[HISS] Ru₂Ga₃ in No. 139, [100] axis strained uniaxially by -0.75%: computed band gap = 0.00 eV
[PBEsol+D3] LiZnSO₄F in No. 15 (remark: doubtful: it relaxed to a cell whose proportions differ from the given one's by over 8%): hole mass (harmonic mean over directions) = 2.386 m_e